1. clean Pd(111), Cl atom (in Cl2Si; bonded to Si; one of 2 alike) of reacted SiH2Cl2 (split into Cl2Si (on Pd) and 2 × H (on Pd)), adsorption density 0.95 nm⁻²: r2SCAN on r2SCAN+rVV10 geometries (remark: other products may be lower) Cl Bader charge (ground state) -0.72 e, Bader charge on core-ionised Cl, counting the hole's positive charge -0.06 e, core-hole-induced increase in the adsorbate's Bader electron count (overestimates CT) 0.72, initial-state Cl 2p3/2 CLS range over like atoms (max − min) 0.27 eV
2. Ni(CO) adsorbed on Si-terminated NiSi2(111) precovered with 10.4 Si per nm², 1.15 nm² cell: r2SCAN+rVV10//rev-vdW-DF2 (remark: the same calculation in rev-vdW-DF2 missed its lab check on clean surfaces) energy of formation from Ni(s), CH4(g), H2O(g) and H2(g) 1.63 eV, change in adsorption energy relative to the clean surface (positive = weaker binding) 0.49 eV
3. amorphous CaMgSi2O6, reaction Ca-O + HF → Ca-F + H-O of one molecule with one Ca-O bond, at one 2.36 Å bond picked as typical, with the attacked Ca bonded to 6 O, and the leaving O to 1 Si, 1 Mg and 1 Ca at angles of 104° and 129° to the bond: PBE0-D3(BJ) on r2SCAN+rVV10 geometries (remark: not checked against measurements; a learned potential made the glass; other bonds change too; the search is unsure in glasses with a metal) energy of the pre-reaction complex relative to the gas-phase molecule and the bare glass -0.53 eV
4. 6-cation-layer unsupported (101) slab of anatase TiO2 (space group I41/amd), 2×1 lateral cell (39 Å²), no adsorbates, 1 substitutional Ce at Ti sites, dopants in cation layer 1 from the surface: one-shot HSE06 on r2SCAN+rVV10 orbitals and geometries (remark: not checked against measurements; the k-mesh can miss a band edge) IE (dopant-side face) 6.90 eV, ionization energy at the surface far from the dopants 8.38 eV